* Cd3Cs2TeS3(100) surface (#33): r2SCAN+rVV10 E_surf 0.31 J m⁻²
* AlRh(102) surface (#62): r2SCAN E_surf 1.85 J m⁻²